First-principles data

vdW-DF2 gives NiPdCo2 (P-6m2) a density of states within about 0.2 eV of the Fermi energy of 0.998 states/eV per atom, an average electron speed at the Fermi level of 3.180 10⁵ m/s, a spin polarization near the Fermi level of -70.32 % and a maximum site-projected spin moment of 1.736 μB.
mBEEF predicts that the (0001) Nb3N2 surface (R-3c) (film 10.3 angstroms in thickness) has a density of states within about 0.2 eV of the Fermi energy of 0.616 states/eV per atom.
HSE predicts that a (100) film of AlGa3Ba (film thickness ~11 Å) (remark: doubtful) has a density of states within about 0.2 eV of the Fermi energy of 0.401 states/eV per atom.
vdW-DF3-opt2 gives the (311) surface of PtCu3 (Pm-3m) (6.6 Å film) a density of states within about 0.2 eV of the Fermi energy of 0.402 states/eV per atom.
HSE03 gives the (110) SnAu3Mg2Sr3 surface (Amm2) (film 8.2 angstroms in thickness) a density of states within about 0.2 eV of the Fermi energy of 0.461 states/eV per atom.
r²SCAN+rVV10 predicts that FeTlS2 (C2/m) (remark: not the ground state; doubtful) has a density of states within about 0.2 eV of the Fermi energy of 0.623 states/eV per atom.
DFT-LDA predicts that a (101) film of Sc2Sb (about 7 Å thick) has a density of states within about 0.2 eV of the Fermi energy of 1.321 states/eV per atom.
HSE predicts that CuRbFCl2 (I4/mcm) has a density of states within about 0.2 eV of the Fermi energy of 0.148 states/eV per atom.
r²SCAN predicts that the (10-10) Sn6PtSr2 surface (P-3m1) (film 11.6 angstroms in thickness) (remark: doubtful) has a density of states within about 0.2 eV of the Fermi energy of 0.365 states/eV per atom.
r²SCAN gives a (100) film of RhY2Si2 (thickness t ≈ 13 Å (ordered-cell indices), Lu substitution at the outermost Y sites) a density of states within about 0.2 eV of the Fermi energy of 0.591 states/eV per atom.
HSE gives InZn2Hf3 (P4/mmm) a density of states within about 0.2 eV of the Fermi energy of 0.610 states/eV per atom.
GGA-PBEsol gives Ba2Zn2SiSn (P-6m2) a density of states within about 0.2 eV of the Fermi energy of 0.329 states/eV per atom, a VRH shear modulus G of 27.88 GPa, a polycrystalline Young's modulus (Hill) of 69.14 GPa, an elastic constant C11 of 89.77 GPa, an elastic constant C12 of 29.85 GPa and an elastic constant C13 of 26.02 GPa.